At the LDA level, CaRu2ZrO6 (R32) shows a density of states within about 0.2 eV of the Fermi energy of 0.746 states/eV per atom and a maximum local spin moment of 0.000 μ_B.

According to PBE+D3(BJ), NbSeTe (P6$_{3}$mc, no. 186) has a density of states within about 0.2 eV of the Fermi energy of 0.999 states/eV per atom, an arithmetic mean of the Voigt and Reuss shear moduli of 22.89 GPa, a Young's modulus (Voigt–Reuss–Hill average) of 58.84 GPa, a single-crystal elastic constant C11 of 120.0 GPa, a single-crystal elastic constant C12 of 39.13 GPa and a single-crystal elastic constant C13 of 9.29 GPa.

According to GGA-PBEsol, Pt$_{2}$NbS$_{2}$Te$_{4}$ (P3m1, no. 156) has a density of states within about 0.2 eV of the Fermi energy of 0.567 states/eV per atom.

At the PBE+D3(BJ) level, WNbS$_{3}$Se (P3m1, no. 156) shows a density of states within about 0.2 eV of the Fermi energy of 0.454 states/eV per atom.

At the r²SCAN+rVV10 level, PtTaSe$_{2}$Te$_{2}$ (P2/m, no. 10) (remark: doubtful: the average over energy may be far from the value at the Fermi level itself, and can even change the other way) shows a density of states within about 0.2 eV of the Fermi energy of 0.591 states/eV per atom.

According to r²SCAN+rVV10, ZrHfCN (P3m1, no. 156) (+2.4% uniaxial strain along [1-100]) has a density of states within about 0.2 eV of the Fermi energy of 0.292 states/eV per atom, a ⟨v$_{F}$⟩ of 5.439 10⁵ m/s, an E(ε) − E(0) of 9.043 meV atom⁻¹ and an applied uniaxial stress (σ > 0 for tension) of 9.897 GPa.

According to GGA-PBEsol, Ni$_{2}$Pt$_{3}$CoFe$_{2}$ (Pmm2, no. 25) (+1.5% biaxial strain in the (001) plane) (remark: doubtful) has a density of states within about 0.2 eV of the Fermi energy of 0.799 states/eV per atom, a spin polarization around the Fermi energy of -52.82 % and an E(ε) − E(0) of 5.823 meV atom⁻¹.

At the GGA-PBEsol level, Ni$_{3}$Co$_{3}$Fe$_{2}$ (Fmmm, no. 69) (-4.5% uniaxial strain along [010]) shows a density of states within about 0.2 eV of the Fermi energy of 0.874 states/eV per atom, a spin polarization around the Fermi energy of -56.13 %, a maximum local spin moment of 2.630 μ_B, an E(ε) − E(0) of 9.609 meV atom⁻¹ and an applied uniaxial stress (σ > 0 for tension) of -5.785 GPa.